{"compound": "amorphous HfO2 with 6.7 OH per 100 Å² of surface", "system": "reaction EtI → I* + C2H5* (EtI = iodoethane), in-plane cell area 1.19 nm², pressure of the gas 10 Pa", "method": "transition-state theory on HSE06-D3(BJ)//r²SCAN+rVV10", "remark": "r2SCAN+rVV10 missed its lab check on sticking probabilities; one patch of a glass that a learned potential made; with estimated vibrations", "activation energy of the reaction from the adsorbed state, from the local Arrhenius slope at 250 °C [eV]": 1.27, "log10 of the forward rate constant from the adsorbed state (s⁻¹) at 250 °C": 0.6, "log10 k_r (reverse reaction, k_r in s⁻¹) at 250 °C": -5.0, "log10 of the gross forward rate per site in s⁻¹ at 250 °C, not corrected for the reverse reaction": -2.5}